DFT results

When the (101) surface of AcBiThO6 (Imm2) is calculated with r2SCAN (remark: perhaps lowered by a distortion), the γ_surf is 0.7 J m-2.

When rutile MgF2(101) (P42/mnm) is calculated with r2SCAN+rVV10, the γ_surf is 1.0 J m-2.

We ran r2SCAN on LiLa2YHfTiO9(011) (P-1) and found that its γ_surf is 1.2 J m-2.

When Cs2AuBi(111) (Cmcm) is calculated with r2SCAN, the γ_surf is 0.2 J m-2.

We ran r2SCAN+rVV10 on the (0001) surface of BaCdInBi2 (R-3m) and found that its γ_surf is 0.5 J m-2.

When Sm16AsS15(001) (P4/mmm) is calculated with r2SCAN, the γ_surf is 0.7 J m-2.

We ran r2SCAN on KFeO2(100) (Fdd2) and found that its γ_surf is 0.7 J m-2.

We ran r2SCAN on the (101) surface of BaHgO2 (I4/mcm) and found that its γ_surf is 0.5 J m-2.

When SrHfS4(211) (P21) is calculated with r2SCAN+rVV10 (remark: may be polar), the γ_surf is 0.6 J m-2.

We ran r2SCAN on BaFeCoAs2(001) (I-4m2) and found that its γ_surf is 0.7 J m-2.

When AgBI4(301) (I-4) is calculated with r2SCAN, the γ_surf is 0.1 J m-2.

We ran r2SCAN+rVV10 on CNCl(111) (Pmmn) and found that its γ_surf is 0.1 J m-2.

When WMoRe4C4(20-25) (P-6m2) is calculated with r2SCAN, the γ_surf is 3.9 J m-2.

We ran r2SCAN on VCrAl(110) (I4mm) and found that its γ_surf is 2.0 J m-2.

When chalcopyrite BeSiAs2(101) (I-42d) is calculated with r2SCAN, the γ_surf is 1.1 J m-2.

We ran r2SCAN+U on NaFe2SbO6(010) (Pbcm) and found that its γ_surf is 1.1 J m-2.